Calculated properties

Ga3Sc6Au2AgO15 (space group #36)
functional: the study of doping limits (r2SCAN, against HSE06's band edges)
lowest Fermi level attainable by p-type doping, referenced to the VBM: 0.29 eV

ScGeS3 (space group #148)
functional: the study of doping limits (r2SCAN+rVV10, against HSE06's band edges)
lowest Fermi level attainable by p-type doping, referenced to the VBM: 0.74 eV

GaInTl2Te4 (space group #121)
functional: the study of doping limits (r2SCAN+rVV10, against HSE06's band edges)
lowest Fermi level attainable by p-type doping, referenced to the VBM: -0.47 eV
n-type dopability limit below the conduction-band minimum (CBM): -0.18 eV

SnIn2CdN4 (space group #26)
functional: the study of doping limits (r2SCAN+rVV10, against HSE06's band edges)
lowest Fermi level attainable by p-type doping, referenced to the VBM: 1.98 eV
n-type dopability limit below the conduction-band minimum (CBM): -1.84 eV